LAK on r2SCAN geometries run on melt-quenched amorphous InGaZnO4 (quench rate 270 K/ps), O atom (bonded to 1 In, 1 Ga and 1 Zn; 3.43 Å from the defect) at interstitial H (charge -1; as a hydroxyl; nearest metals Zn at 2.1 Å, Ga at 2.3 Å, Ga at 2.5 Å, In at 2.9 Å and In at 3.2 Å) (remark: such values missed their lab check; a learned potential made the glass; metals trap two of the electrons, and in HSE06 such forms are almost never as stable as charge +1; includes a lasting rearrangement of the glass) finished: ¹⁷O quadrupole coupling C_Q (eQV_zz/h) = 5.88 MHz